Computed values

atomic N adsorbed on hydroxylated hexagonal La2O3(0001), with 10.0 OH per nm², coverage 0.83 per nm² | RPBE-D3//r²SCAN+rVV10 (remark: not checked against measurements; one of several forms of this termination; the surface is metastable, as it has a lower form; a bond of the surface opens) | ΔE_ads (negative means binding) -2.10 eV | adsorption energy with respect to 1/2 N2(g) 2.96 eV
H-covered 4H-SiC(000-1), reaction SiH3(g) + H* → SiH4(g) (abstraction by a radical) at a surface C atom, 0.98 nm² cell | r²SCAN+rVV10 (remark: its k-points omit Γ, so the gap may be too wide) | energy of the slab's lowest unoccupied state relative to the vacuum level after reaction and removal of any gas-phase product -2.98 eV
Mo(CO)6 adsorbed on Si(100)-(2×1), with one OH and one H on each dimer, and every OH on the same side of the row, coverage 0.85 per nm², intact | ωB97M-V//r²SCAN+rVV10 (remark: not checked against measurements) | ΔE_ads (negative means binding) -0.56 eV
amorphous InGaZnO4 of low density (4.75 g/cm³), Zn atom (neighbours O at 1.90, 1.91 and 1.97 Å; H at 1.78 Å; nearest metal Zn at 2.78 Å; 1.78 Å from the defect) at an O vacancy holding one H (charge +1; as H on metal; the missing O was bonded to 1 In and 3 Zn; nearest metals Zn at 1.9 Å, In at 1.9 Å, Zn at 2.0 Å, Zn at 3.1 Å and Zn at 3.2 Å) | HSE06 on r²SCAN geometries (remark: such values missed their lab check; a learned potential made the glass) | C_Q(⁶⁷Zn) 25.9 MHz | quadrupole asymmetry parameter η 0.49
Si2N2O (Cmc21), F on O's site next to P on Si's site, charge -2 | DFT-r2SCAN (remark: such values missed their lab check; the frozen core may make Si's shifts 10 to 20% too large) | Si 2p binding energy shift relative to defect-free bulk in the initial-state approximation (single atom 3.3 Å from the defect centre) -0.80 eV
amorphous oxide with a metal composition of In:Ga:Zn = 4:1:1, In atom (bonded to 4 O; 3.51 Å from the defect) at an O vacancy (charge 0; the missing O was bonded to 4 In; nearest metals In at 1.7 Å, In at 1.9 Å, In at 2.4 Å, In at 2.7 Å and In at 3.5 Å) | HSE06 on r²SCAN geometries (remark: such values missed their lab check, which had only other elements; a learned potential made the glass) | quadrupole coupling constant C_Q of ¹¹⁵In -169 MHz
periodic (001) heterostructure of rutile-structured TiO2 and ZrO2, alternating blocks of 2 and 1 cation planes, no applied stress, C2/c, directions indexed on the ideal rutile cell, taking a ≤ b | DFT-PBEsol (remark: not checked against measurements; the rutile cell can't hold a distortion that may lower it) | lattice parameter along the a axis 4.682 angstrom | cell parameter along the b axis 4.682 angstrom | c-axis length 3.044 angstrom | cell volume per formula unit 33.36 Å3 | maximum lattice angle deviation from 90° 0.1 deg
NiF2(110), reaction Ni* + 2 F* + 2 CH4(g) → Ni vacancy + Ni(CH3)2(g) + 2 HF(g) at a top Ni atom (originally bonded to 5 F), 1.20 nm² cell | HSE06-D3(BJ)//r²SCAN+rVV10 (remark: r2SCAN+rVV10 missed its lab check on which materials etch; another spin state is close in energy) | overall reaction energy per atom removed 7.79 eV
bare (001) surface of the monoclinic polymorph of WO3, ordered monolayer of the phosphonic acid C11H25O4P (R-PO(OH)2 → RPO3H* + H*, R = 11-hydroxyundecyl, H* on a surface anion), molecules packed at 1.84 per nm², 1 to a cell | optB88-vdW on rev-vdW-DF2 geometries (remark: this kind of calculation missed its lab check; such changes were mostly too negative; protons moved, so the layer isn't quite the equation's product) | vacuum level shift ΔE_vac on coating, excluding band bending -0.71 eV
an isolated pair of neutral As and Xe atoms, lowest electronic state found, classical scattering by the repulsive part of the potential, by centre-of-mass energy | scalar-relativistic CCSD(T) (remark: not checked against measurements) | MTCS at 100 eV 5.24 Å² | MTCS at 300 eV 3.19 Å²
O vacancy with 2 Al in place of Zr and Hf beside it near the interface of orthorhombic Hf0.5Zr0.5O2(100) on amorphous SiO2, 0.7 Å beyond interface 1, inside orthorhombic Hf0.5Zr0.5O2 | DFT-r2SCAN (remark: one site in one model; one charge is only metastable; the same calculation in HSE06 missed its lab check) | thermodynamic transition level (0/-1) with respect to the valence band maximum of orthorhombic Hf0.5Zr0.5O2 5.08 eV
Ba-doped polar orthorhombic Hf0.5Zr0.5O2 (Pca2₁) with Ba on 3.12% of cation sites and charge-compensating vacancies on 1.56% of O sites, (111) film, +1% biaxial strain, Zr16Hf15BaO63 SQS cell, single domain, axis 1 = long axis, axis 3 ∥ P (fluorite reference) | DFT-PBEsol (remark: not checked against measurements) | second-order elastic constant C44 80 GPa | second-order elastic constant C55 74 GPa | second-order elastic constant C66 106 GPa
Si0.5Ge0.5(100)-(2×1), with one F on each dimer atom, etch step F2(g) → F (on a further Ge) + F (on a further Si), with the surface's Ge-Si parted (the first reaction of F2 near the Si-Ge back bond of (*Ge)SiF3; once the site has reacted with 2 F2), at a site where one Ge atom starts bonded to Si at 2.36, Ge at 2.43, Ge at 2.44, Ge at 2.45 Å, 1.22 nm² cell | r²SCAN+rVV10 (remark: one random arrangement of the alloy; the saddle may be that of another motion) | r‡(F-F), bond cleaved in the reaction 1.40 angstrom | lower limit of the imaginary vibrational frequency at the transition state 48 cm⁻¹
amorphous oxide with a metal composition of In:Ga:Zn = 4:2:3, In atom (neighbours O at 2.11, 2.16, 2.18 and 2.28 Å; nearest metal In at 3.16 Å; 3.2 Å from the defect) with the most spin in its sphere at an O vacancy (charge +1; the missing O was bonded to 2 In and 2 Zn; nearest metals In at 2.0 Å, Zn at 2.2 Å, Zn at 2.6 Å, In at 3.2 Å and In at 3.5 Å) | LAK on r²SCAN geometries (remark: not checked against measurements; a learned potential made the glass; it may ionize in a larger cell; the isotropic part lacks core polarization; this form is never the stable one in HSE06) | A_iso(¹¹⁵In) 3958 MHz | principal value of A(¹¹⁵In) with the smallest magnitude 3908 MHz | ¹¹⁵In hyperfine coupling tensor principal component (intermediate in magnitude) 3924 MHz | strongest principal hyperfine coupling to the indium-115 nucleus 4042 MHz
AlMe2Cl adsorbed on hydroxylated monoclinic HfO2(-111), with 2.3 terminal OH and 2.3 bridging OH per nm², undissociated, 0.76 molecules/nm² | RPBE-D3//r²SCAN+rVV10 (remark: not checked against measurements) | adsorption energy with respect to 1/2 (AlMe2Cl)2(g) -1.37 eV
zinc-blende gallium arsenide (F-43m), substitutional Si on the As site neighboring a H interstitial defect, charge 0, nearly C3v symmetry, atom: the defect's H, with 1 Si and 1 Ga as neighbours | DFT-r2SCAN | largest eigenvalue of the on-site force-constant matrix (all other atoms held fixed) 17.6 eV/Å² | on-site force constant along the intermediate principal axis (all other atoms fixed) 0.30 eV/Å² | smallest eigenvalue of the on-site force-constant matrix with all other atoms held fixed 0.29 eV/Å² | ΔZPE (H − D, harmonic approximation) 49 meV
SiBr2CH3* on Si-terminated HfSi(210) (cell axes b < c < a) | optB88-vdW//rev-vdW-DF2 (remark: the same calculation in rev-vdW-DF2 missed its lab check) | formation energy with CH4(g), SiH4(g), HBr(g) and H2(g) as reference species -3.46 eV
one added water molecule (whole or as two hydroxyls) in amorphous In-Ga oxide (In:Ga = 3:1), Fermi level at the conduction band minimum, against water vapour | HISS (remark: a learned potential made the glass; not checked against measurements, and a related check on crystals missed; without dispersion) | standard deviation over sites beside voids of the formation energy (charge 0, as two hydroxyls) 0.38 eV | standard deviation over sites beside voids of the formation energy (charge 0, as a whole molecule) 0.25 eV
zircon-type hafnium silicate, O vacancy defect neighboring an O vacancy defect, charge +1, spin 1/2, about C2v symmetry, nucleus: Si with 4 O at 1.62 to 1.65 Å, 5.43 Å from the atom with the most spin, mean of 2 alike | PBEsol on HSE06 geometries (remark: the isotropic part lacks core polarization) | isotropic ²⁹Si hyperfine parameter A_iso -13.4 MHz | axial component b of the ²⁹Si hyperfine tensor (A∥ = a + 2b) -0.47 MHz
germanium-I, substitutional P impurity neighboring a H interstitial defect, at the measured lattice, charge 0, C3v symmetry, local vibrational mode: the highest of 4, mainly a stretch of Ge-H | DFT-r2SCAN (remark: the structure may be metastable in r2SCAN) | KE(defect H)/KE(mode) 0.99 | displacement angle θ relative to ⟨111⟩ (defect H) 0 deg
the gas-phase reaction Si(CH3)2(N(CH3)2)2 + cyclo[OSiH2OSiH2] → Si(CH3)2(N(CH3)2)(OSiH2OSiH2N(CH3)2), second reactant: a molecular model of a siloxane ring of two Si; surface modeled: silica | PW6B95-D3(BJ)//ωB97X-D3(BJ) (remark: not checked against measurements) | ΔH_rxn at 298 K -161.0 kJ mol⁻¹
amorphous In-Ga-Zn oxide (In:Ga:Zn = 1:1:4), O atom (bonded to 2 Ga and 2 Zn; 2.60 Å from the defect) at an O vacancy holding one H (charge -1; as H on metal; the missing O was bonded to 1 In, 1 Ga and 2 Zn; nearest metals Zn at 1.6 Å, In at 1.6 Å, Zn at 2.1 Å, Zn at 2.4 Å and Ga at 2.9 Å) | HSE06 on r²SCAN geometries (remark: such values missed their lab check; a learned potential made the glass; it may ionize in a larger cell; metals trap two of the electrons, and in HSE06 such forms are almost never as stable as charge +1) | ¹⁷O C_Q 3.40 MHz
P in place of one Si atom 4.5 Å below the Si-terminated hexagonal MoSi2(10-11) surface | BEEF-vdW on rescaled rev-vdW-DF2 geometries (remark: the same calculation in rev-vdW-DF2 missed its lab check on pure metals) | substitution energy of P for Si (P referenced to gas-phase PH3 minus 3/2 H2, Si to solid Si) 0.14 eV
gaseous Rh(MeCp)(C2H4)2, name: bis(ethylene)(methylcyclopentadienyl)rhodium | r²SCAN-D4//ωB97X-D3(BJ) (remark: not checked against measurements; the ion is at best metastable) | AEA -0.06 eV | anion VDE 0.46 eV